First-principles data

Task: estimate the LAK on r2SCAN geometries result for an In atom (bonded to 5 O; 3.83 Å from the defect) at an O vacancy (charge +2; the missing O was bonded to 2 In and 2 Zn; nearest metals In at 2.2 Å, In at 2.3 Å, Zn at 2.4 Å, Zn at 2.8 Å and Zn at 3.0 Å) in amorphous In-Ga-Zn-O (In:Ga:Zn = 3:1:1) (remark: such values missed their lab check, which had only other elements; a learned potential made the glass).
Answer: ¹¹⁵In quadrupolar coupling constant C_Q 262 MHz

Q: What does HSE06 on r2SCAN geometries give for an In atom (bonded to 5 O; 3.26 Å from the defect) at interstitial H (charge -1; as H on metal; nearest metals Zn at 1.7 Å, Zn at 1.7 Å, Zn at 2.5 Å, Zn at 2.7 Å and Zn at 2.8 Å) in amorphous ternary oxide containing indium and zinc in a mole ratio of 1 to 3 (remark: such values missed their lab check, which had only other elements; a learned potential made the glass; usually not the lowest form at this charge)?
A: The ¹¹⁵In quadrupolar coupling constant C_Q is -278 MHz.

Q: What does DFT-r2SCAN give for an In atom (bonded to 5 O; 3.26 Å from the defect) at interstitial H (charge -1; as a hydroxyl; nearest metals Zn at 2.5 Å, In at 2.6 Å, In at 2.7 Å, Zn at 2.8 Å and In at 2.8 Å) in amorphous ternary oxide containing indium and zinc in a mole ratio of 1 to 1 (remark: such values missed their lab check, which had only other elements; a learned potential made the glass; it may ionize in a larger cell; metals trap two of the electrons, and in HSE06 such forms are almost never as stable as charge +1; includes a lasting rearrangement of the glass)?
A: The ¹¹⁵In quadrupolar coupling constant C_Q is 178 MHz and the electric field gradient asymmetry parameter is 0.62.

Q: What does LAK on r2SCAN geometries give for an In atom (bonded to 6 O at 2.07 to 2.33 Å) in amorphous In-Ga-Zn-O (In:Ga:Zn = 2:1:1) (pristine, quenched model 2) (remark: such values missed their lab check, which had only other elements; a learned potential made the glass)?
A: The ¹¹⁵In quadrupolar coupling constant C_Q is 199 MHz.